DFT results

Formula, Space group, System, Method, Result
ZnInAlSe4, I-4, -, r2SCAN, ΔE_f -0.9 eV per atom
zirconium gallium carbide (Zr3GaC4), Pm-3m, (310) surface plane, r2SCAN, γ_surf 1.4 J m⁻²